DFT results

We ran RPBE//rev-vdW-DF2 on Cl adatom on Ir(111) precovered with 6.8 Cl atoms per nm² (lateral cell area: 1.03 nm²) (remark: the same calculation in rev-vdW-DF2 missed its lab check on clean surfaces) and found that its surface binding energy of the adsorbate, Eb (negative if bound) is -2.28 eV and its change in E_ads with respect to the pristine surface (positive = less strongly bound) is 0.29 eV.
When InGaZnO4 (R3m) with Zr on 11.1% of the Ga sites (1.4×10²¹ cm⁻³) (crystal with Ga and Zn in separate layers, periodic array of neutral dopants, at the undoped r2SCAN lattice, no spin-orbit coupling) is calculated with LAK on r2SCAN geometries (remark: the same calculation in HSE06 missed its lab check), the EF relative to the VB edge is 3.367 eV, the blue shift of the absorption edge is 1.399 eV, the optical m* for n-type carriers is 0.474 m₀ and the unscreened plasma energy ħω_p is 1.99 eV.
We ran ωB97X-D3(BJ) on gaseous W(NMe2) (name: (dimethylamido)tungsten) and found that its q_Hirshfeld(W) is 0.01 e, its net Hirshfeld charge on the dimethylamide ligand is -0.02 e, its W Hirshfeld spin population is 2.96 and its spin population (Hirshfeld) on N(CH3)2 is 0.04.
We ran ωB97M-V//ωB97X-D3(BJ) on the gas-phase dissociative electron attachment e⁻ + SiMe3(NHSiMe3) → SiMe3⁻ + NHSiMe3 (remark: not checked against measurements) and found that its thermochemical threshold at 0 K is 4.11 eV.